Calculated properties

NaCa2Ga2N2F (space group I4/mmm, #139)
functional: DFT-r2SCAN
B0: 76 GPa

ScTi4N5 (space group I4/m, #87)
functional: DFT-r2SCAN
B0: 278 GPa

Li4RuH6 (space group R-3c, #167)
functional: r2SCAN+rVV10
B0: 35 GPa

LiAuGa2Te4 (space group I-42m, #121)
functional: r2SCAN+rVV10
B0: 43 GPa

PbSnGe2Te4 (space group Cm, #8)
functional: r2SCAN+rVV10
B0: 35 GPa

IrZn5 (space group P3m1, #156)
functional: DFT-PBEsol
B0: 124 GPa

Li2MnSi2O6 (space group Fdd2, #43)
functional: r2SCAN+U
B0: 76 GPa

ZnTlAlSiAs4 (space group I-4, #82)
functional: r2SCAN+rVV10
B0: 70 GPa

CaOs2O6 (space group P42/mnm, #136)
functional: DFT-r2SCAN
B0: 212 GPa

Ni5Mn3O12 (space group R-3, #148)
functional: r2SCAN+U
B0: 209 GPa

NaLuO2 (space group R-3m, #166)
functional: DFT-r2SCAN
B0: 98 GPa

LiGe (space group Cmcm, #63)
functional: DFT-r2SCAN
B0: 37 GPa

In5Ga2N7 (space group P31)
functional: DFT-r2SCAN
B0: 153 GPa

ordered CdSnSb0.5P1.5 (space group C2, #5)
functional: r2SCAN+rVV10
B0: 60 GPa

CdAlAsSe (space group P3m1, #156)
functional: DFT-r2SCAN
B0: 62 GPa

Ni3MnO4 (space group Cmmm)
functional: r2SCAN+U
B0: 198 GPa